We ran r²SCAN+U+rVV10 on monoclinic CrRuSbO7 [No. 7] and found that its density is 6.05 g/cm³, its decomposition energy ΔEd (compound minus competing phases) is 64 meV per atom and its N(EF) is 0.31 per eV per atom.
We ran r²SCAN on monoclinic Bi2SnS5 [No. 12] and found that its density is 5.82 g/cm³, its decomposition energy ΔEd (compound minus competing phases) is 19 meV per atom and its cohesive energy of the solid is 3.26 eV per atom.
When cubic Ra2BiAlO6 [No. 225] is calculated with r²SCAN, the density is 9.27 g/cm³, the decomposition energy ΔEd (compound minus competing phases) is 87 meV per atom and the cohesive energy of the solid is 4.91 eV per atom.
We ran r²SCAN on monoclinic BaClF5 [No. 11] and found that its density is 4.11 g/cm³ and its cohesive energy of the solid is 3.27 eV per atom.
We ran r²SCAN on BaZr2F10 [C2/c] and found that its density is 4.24 g/cm³, its decomposition energy ΔEd (compound minus competing phases) is 14 meV per atom and its cohesive energy of the solid is 5.82 eV per atom. In experiments on BaZr2F10 (β), the density is 4.35 g/cm³.
We ran r²SCAN+rVV10 on orthorhombic Bi2ZrSnS6 [No. 31] (spin polarisation off) and found that its density is 5.36 g/cm³ and its cohesive energy of the solid is 4.15 eV per atom.
We ran r²SCAN on orthorhombic LaY2GaO6 [No. 36] and found that its density is 5.69 g/cm³, its decomposition energy ΔEd (compound minus competing phases) is 24 meV per atom and its cohesive energy of the solid is 6.61 eV per atom.
When Bi2RuO7 [Cmcm] is calculated with r²SCAN+rVV10, the density is 7.02 g/cm³, the decomposition energy ΔEd (compound minus competing phases) is 98 meV per atom, the cohesive energy of the solid is 4.19 eV per atom and the N(EF) is 0.14 per eV per atom.
When orthorhombic MnTiTe2 [No. 60] is calculated with r²SCAN+rVV10, the density is 6.28 g/cm³, the decomposition energy ΔEd (compound minus competing phases) is 33 meV per atom, the cohesive energy of the solid is 4.01 eV per atom and the N(EF) is 0.07 per eV per atom.
We ran r²SCAN on tetragonal Hf4W7Tc3Zn2 [No. 123] and found that its density is 15.17 g/cm³, its decomposition energy ΔEd (compound minus competing phases) is 55 meV per atom, its cohesive energy of the solid is 6.64 eV per atom and its N(EF) is 0.61 per eV per atom.
We ran r²SCAN on monoclinic K3AlGe2Ta4O17 [No. 12] and found that its density is 6.88 g/cm³, its decomposition energy ΔEd (compound minus competing phases) is 21 meV per atom and its cohesive energy of the solid is 6.21 eV per atom.
We ran r²SCAN on trigonal Y2TiN2 [No. 164] and found that its density is 5.35 g/cm³, its decomposition energy ΔEd (compound minus competing phases) is 226 meV per atom, its cohesive energy of the solid is 5.89 eV per atom and its N(EF) is 0.27 per eV per atom.
When tetragonal WAlSi2 [No. 136] is calculated with r²SCAN, the density is 6.31 g/cm³, the cohesive energy of the solid is 5.11 eV per atom and the N(EF) is 0.028 per eV per atom.
When YTa3N6 [I4/mmm] is calculated with r²SCAN, the density is 9.26 g/cm³, the decomposition energy ΔEd (compound minus competing phases) is 272 meV per atom, the cohesive energy of the solid is 6.84 eV per atom and the N(EF) is 0.14 per eV per atom.
We ran r²SCAN on In2Ta2O5 [Amm2] and found that its density is 7.42 g/cm³, its decomposition energy ΔEd (compound minus competing phases) is 35 meV per atom, its cohesive energy of the solid is 6.25 eV per atom and its N(EF) is 0.11 per eV per atom.
When monoclinic K3MoCr2H12 [No. 12] is calculated with r²SCAN, the density is 2.49 g/cm³, the decomposition energy ΔEd (compound minus competing phases) is 101 meV per atom and the cohesive energy of the solid is 2.49 eV per atom.